Calculated properties

## 4H-SiC, Al at the Si position paired with a vacant C site, lowest-energy configuration for each charge state
HSE results
remark: not checked against measurements
min eig(Pij), elastic dipole tensor, q = +1, EF − E_VBM = 0 (positive for expansion): -0.9 eV
median eigenvalue of Pij for q = +1 and EF = Ev (positive = lattice expansion): 4.7 eV
highest elastic dipole principal value for the defect with charge +1, Fermi level at the top of the valence band (expansion positive): 4.7 eV

## the gas-phase protolysis SiH2IOCH3 + CH3OH → SiH2(OCH3)2 + HI
PW6B95-D3(BJ)//ωB97X-D3(BJ) results
enthalpy change of the reaction at 298 K: -23.0 kJ mol⁻¹

## Ge diffusion along the coincidence interface of Rh(111) with Al-terminated α-Al2O3(0001), matched at 3:1 surface cells, rotated by 30°, Al2O3 strained by -2.2% and -2.2%
RPBE results
remark: the same calculation in r2SCAN missed its lab check; an idealized interface; the cell's two interfaces act on each other across the thin layer
E_segr vs the solute in its ground-state site in bulk Rh (<0 = bound): -0.30 eV

## layer of SiO2 on top of Si3N4, N atom (bonded to 3 Si at 1.72 to 1.91 Å; 1.9 Å from the defect's centre; 5.0 Å into the amorphous Si3N4 from the other interface) at a Si dangling bond (backed by three N) (charge -1; 6.9 Å into the amorphous Si3N4 from the interface) in a stack
PBEsol ΔSCF on HSE06 geometries results
remark: atoms' shifts narrowly missed their lab check; one small model of the interface
N 1s CLS vs. mean BE inside defect-free a-Si3N4: -1.10 eV
N 1s ΔBE (initial-state part, ref. mean BE inside a-Si3N4 without the defect): -0.78 eV
final-state contribution to the N 1s core-level shift relative to the mean line inside defect-free amorphous Si3N4: -0.32 eV

## alpha-Al2O3, Cl at the O position paired with F at the O position, charge +1, spin 1/2, about C1 symmetry, nucleus: O with 4 Al at 1.85 to 1.98 Å, 1.85 Å from the atom with the most spin
r²SCAN on HSE06 geometries results
remark: this charge is never the stable one
¹⁷O quadrupole coupling constant: 2.61 MHz
spin density integrated over the atom's Voronoi cell: 0.030 electrons

## GaSb (F-43m, cubic), Mg_Ga substitutional defect at a 30° Shockley partial with Ga core, Burgers vector 1/6⟨112⟩, line along ⟨110⟩, glide plane (111), core structure: glide set, with its core atoms paired along the line, one defect per 17.3 Å of line
HSE06 on r²SCAN geometries results
remark: not checked against measurements; an electronic state is unsure
thermodynamically stable defect charge state at the core, midgap Fermi level: -1 e
ground-state charge of the defect in bulk material away from the dislocation, EF at the middle of the band gap: -1 e

## CoCp2 adsorbed on Co/Si-terminated CoSi(100) precovered with 5.1 CH3 per nm², 1.56 nm² surface supercell
r²SCAN+rVV10//rev-vdW-DF2 results
remark: the same calculation in rev-vdW-DF2 missed its lab check on clean surfaces; the slab's lower magnetic state isn't used
E_ads (negative if bound): -0.64 eV

## amorphous Ga-Zn oxide (Ga:Zn = 1:1), Zn atom (bonded to 3 O; to 4 O without the defect; 2.44 Å from the defect) at an O vacancy (charge 0; the missing O was bonded to 2 Ga and 2 Zn; nearest metals Ga at 1.2 Å, Ga at 1.6 Å, Zn at 2.4 Å, Zn at 2.4 Å and Zn at 3.4 Å)
HSE06 on r²SCAN geometries results
remark: such values missed their lab check; a learned potential made the glass
electric quadrupole interaction constant C_Q(⁶⁷Zn): 52.2 MHz

## non-crystalline In-Zn oxide of metal composition In:Zn = 2:1, In atom (with a share of the trapped electrons; neighbours O at 2.10, 2.10 and 2.14 Å; nearest metal In at 2.84 Å; 1.42 Å from the defect) at an O vacancy (charge 0; the missing O was bonded to 4 In; nearest metals In at 1.4 Å, In at 2.0 Å, In at 2.4 Å, In at 2.8 Å and Zn at 3.7 Å)
HSE06 ΔSCF on r²SCAN geometries results
remark: not checked against measurements; a learned potential made the glass
core-electron binding energy shift ΔCEBE of In 3d from the In mean in the defect-free film: 0.12 eV

## Sn-O bond-breaking step in the wet etch of Sn(OH)3-OSi(OH)3 (cluster model of Sn silicate) by aqueous HF with H3O⁺, 3 additional explicit water molecules, 1 M preassociated etchant, incoming ligand binds to the metal first
r²SCAN-D4/SMD//B3LYP-D4 results
remark: this method missed its lab check; the metal has fewer neighbors than in many solids, so may react far more easily than its film; the metal may hold too few waters; ωB97M-V's barriers on metals are below measured ones; forms with a further bridge, which can be much lower, were left out
maximum Gibbs energy rise from the reactants or any minimum to a later transition state at 25 °C: 63.3 kJ mol⁻¹
log10 of the Eyring rate constant per bond (s⁻¹) at 25 °C and 1 M preassociated etchant: 1.7

## clean (111) surface of iridium, band of the antisymmetric C-H stretch of CH3 bonded to Si (6 modes per cell) at the reacting site before the step SiMe3* → SiMe2* + Me* (earlier: SiMe3(NMe2) dissociates at its bond to NMe2), 1.0 nm² supercell
rev-vdW-DF2 results
remark: not checked against measurements
IR intensity per cell with the field normal to the surface: 20 km/mol

## single-layer α-In2Se3-structured In2SeTe2 with atomic planes Se/In/Te/In/Te from the bottom up, polar start, lower cation fourfold and upper cation sixfold coordinated, relaxed
HSE06 on r²SCAN+rVV10 geometries results
remark: not checked against measurements; another form is lower than the polar one
computed energy gap: 0.36 eV

## amorphous phase of SnO2, reaction Sn-O + HCl → Sn-Cl + H-O of one molecule with one Sn-O bond, for cleavage of one 2.05 Å bond selected for a low transition-state energy, where the attacked Sn has 5 O neighbors and the departing O has 3 Sn neighbors, with angles of 106° and 126° to the bond at that O
r²SCAN+rVV10 results
remark: a learned potential made the glass; other bonds change too; the molecule falls apart with no barrier; the attacked bond doesn't fully break
change in zero-point energy on reaction (from the free molecule and the empty glass): 0.17 eV

## thermal ALD of Cu on Cu(111) from Cu(acac)2, then Al(CH3)3, doses: 10 Pa for 2 s then 100 Pa for 10 s, with 5 s purges, acac: acetylacetonate
a mean-field microkinetic model on rev-vdW-DF2 (worse than guessing on published processes) results
remark: this model missed its lab check; the precursor already loosens a ligand as it lands; the model has no sink for the precursor's carbon, so any that stays limits growth; no growth of Cu; that may be false, as this functional puts deposition too far uphill; not yet steady
net Cu deposition per ALD cycle at 100 °C: 0.065 atoms/nm²

## non-crystalline In-Zn oxide of metal composition In:Zn = 5:1, O atom (bonded to 4 In; 3.19 Å from the defect) at an O vacancy with one H 3.7 Å away (charge -1; as H on metal; the missing O was bonded to 3 In; the metals nearest to the vacant site are In at 1.9 Å, In at 2.0 Å, In at 2.4 Å, In at 2.7 Å and Zn at 4.0 Å)
LAK on r²SCAN geometries results
remark: such values missed their lab check; a learned potential made the glass; the structure isn't a minimum in HSE06; it may ionize in a larger cell; metals trap two of the electrons, and in HSE06 such forms are almost never as stable as charge +1; the sign means little, as η is near 1
electric quadrupole coupling constant C_Q of the O-17 nucleus: -2.07 MHz

## excess helium atom in a-Ti37Al27C36, average over structural realizations
r²SCAN on a learned potential's geometries results
remark: a learned potential made the glass; too high, as those sites weren't relaxed in DFT
median site energy of the other sites relative to the most stable site: 1.14 eV

## *Ru(CH3)Cl3 + *H → *RuCl3 + *CH4 on the mixed Al/Ru-terminated RuAl(110) surface
RPBE//rev-vdW-DF2 results
remark: the saddle is only one stage's, and another may be higher; DFT didn't follow the whole path
ΔE‡ from the separately adsorbed reactants: 0.87 eV

## a 5-atom Fe cluster on α-cristobalite SiO2(101) with 4.9 F per nm², lowest form found, unreacted with the surface
r²SCAN+rVV10 results
remark: this method missed its lab check; rests on an intact structure that is metastable against reacting with the surface
binding energy per atom relative to isolated adatoms (positive = bound): 2.18 eV
energy required to detach a single atom from the cluster onto the bare surface as an isolated adatom: 3.14 eV
energy per metal atom referenced to the bulk phase of the metal: 2.52 eV
binding energy per atom relative to free atoms (positive = bound): 2.37 eV
energy cost of dividing into two surface-bound clusters with 3 and 2 atoms: 3.97 eV

## scandium and phosphorus co-doped tetragonal-phase Hf0.5Zr0.5O2 (P42/nmc), at 9.38% and 9.38% of cation sites, respectively, fully relaxed, single Hf13Zr13Sc3P3O64 SQS
r²SCAN+rVV10 results
remark: the tetragonal cell is distorted, and is tetragonal only on average
effective coordination number of scandium: 6.0
mean bond length around Sc: 2.127 angstrom
effective coordination number of hafnium: 6.2
mean bond length around Hf: 2.116 angstrom
effective coordination number of zirconium: 6.2
mean bond length around Zr: 2.123 angstrom

## single NbOCl2 sheet adopting the NbOI2 crystal structure, at +4% strain along the halogen-bridged axis with the other axis held, in a form with no polar shift, on the polar form's lattice
r²SCAN results
remark: not checked against measurements
E_rel (reference: polar structure): 50.51 meV per 8-atom cell

## SiH2I adsorbed on the PF3-precovered Si-terminated CoSi2(111) surface (1.8 PF3/nm²), 1.12 nm² surface supercell
rev-vdW-DF2 results
d_min(Si–Co), adsorbate Si to surface Co: 2.32 angstrom
shortest Si-Si bond length at the adsorbate/surface interface: 2.82 angstrom
d(Si–H) in the adsorbate: 1.50 angstrom
d(Si–I) in the adsorbate: 2.55 angstrom

## 4-layer GaSe with AbbA BccB CbbC AccA stacking, stacking notation starts at the bottom, capitals mark anions
rev-vdW-DF2 results
remark: not checked against measurements; sensitive to the choice of valence shells
interlayer binding energy per unit area per interface: 15.59 meV/Å^2

## chlorine incorporated in place of oxygen in an amorphous oxide of In, Ga and Zn in the atomic ratio 1:1:2, O site, defect-free cell: d(O–In) = 2.04, 2.17 Å, d(O–Zn) = 2.07, 2.10 Å
r²SCAN results
remark: a learned potential made the glass; not checked against measurements; one site in one model; includes a lasting rearrangement of the glass
Fermi level, counted upwards from the conduction band minimum, at which the ion takes two electrons and parts into a neutral O vacancy and a distant ion (charge +1): 0.76 eV

## C (Fd-3m, cubic), substitutional Zn atom, uncharged, 2 unpaired e⁻
GGA-PBEsol results
remark: rough, as its spin state depends on the k-points
on-site force constant of Zn along the softest direction: 23.2 eV/Å²
intermediate principal value of the onsite force-constant tensor Φii of the zinc atom: 23.2 eV/Å²
on-site IFC of Zn (stiffest axis): 40.5 eV/Å²

## monoclinic (P21/c) ZrO2 with La on 6.25% of the cation sites and Nb on 6.25% of the cation sites, clamped to the polar phase's (001) plane at -2% biaxial strain, in its own lowest orientation, one quasi-random Zr28La2Nb2O64 cell
HSE06 on r²SCAN+rVV10 geometries results
remark: not checked against measurements
highest occupied state relative to that of the polar Pca2_1 film (anion alignment): -0.11 eV
anion-aligned conduction band edge, with the polar Pca21 film's conduction band edge as zero: -0.08 eV

## the product complex of the gas-phase ligand exchange Ni(dmap)2 + Si2H6 → NiH(dmap) + CH3N(CH3)CH2CH(CH3)OSiH2SiH3, singlet; dmap: 1-dimethylamino-2-propoxide
PBE0-D3(BJ)//ωB97X-D3(BJ) results
remark: not checked against measurements
relative enthalpy ΔH at 298 K (isolated reactants taken as zero): -15.6 kJ mol⁻¹

## α-NbO2 (I4_1/a, tetragonal), N interstitial
r²SCAN results
remark: this charge state isn't settled
net atomic charge of N from Bader analysis, defect charge state +3: -1.37 e
net atomic charge of N from Bader analysis, defect charge state +1: -1.38 e
net atomic charge of N from Bader analysis, defect charge state -3: -1.39 e

## wurtzite ZnO with Sn on 2.08% of the cation sites and compensating vacancies on 2.08% of the cation sites, stress-free, one quasi-random Zn46SnO48 cell, lowest unconstrained path found for polarization reversal in 48 formula units
HSE06 on r²SCAN+rVV10 geometries results
computed energy gap (at the transition state): 2.22 eV

## ScF3 (bulk) (Pm-3m), etch reaction ScF3(s) + 2 C2H6(g) → ScF(C2H5)2(g) + 2 HF(g)
RPBE//r²SCAN+rVV10 results
remark: only r2SCAN+rVV10 has a lab check's verdict
net reaction energy per atom removed: 7.78 eV

## the reaction NbF5* → NbF4* + F* on Si-terminated NbSi2(10-12) precovered with 5.2 I per nm², 1.53 nm² cell
rev-vdW-DF2 results
remark: this method missed its lab check on clean surfaces' barriers; the saddle is mainly another motion than the bond's breaking; it binds differently on the clean surface
change in apparent activation energy relative to the clean surface, both measured from the gas phase: 0.53 eV

## non-crystalline In-Zn oxide of metal composition In:Zn = 1:1, O atom (bonded to 1 In and 3 Zn; 2.77 Å from the defect) at an O vacancy (charge 0; the missing O was bonded to 1 In and 2 Zn; nearest metals In at 1.2 Å, Zn at 1.8 Å, Zn at 1.8 Å, In at 3.4 Å and Zn at 3.5 Å)
r²SCAN results
remark: not checked against measurements; a learned potential made the glass; with the core hole its sign may differ
O 1s XPS binding energy shift (initial-state approximation) referenced to the mean of all O sites in the defect-free film: 0.03 eV
initial-state O 1s core-level binding energy shift relative to the same atom in the defect-free structure: 0.05 eV

## structurally distorted (100)-oriented cubic TaN with a bare surface, N atom (bonded to C and W) of intact adsorbed W(NtBu)2(NMe2)2, at a coverage of 0.65/nm²
r²SCAN+rVV10 results
remark: the thin slab distorts; the surface is metastable, as it has a lower form; at best metastable, as a reacted form is lower; a bond of the surface opens
nitrogen–carbon bond length: 1.44 angstrom
nitrogen–tungsten bond length: 1.79 angstrom
height relative to the topmost heavy atom of the surface before adsorption: 3.7 angstrom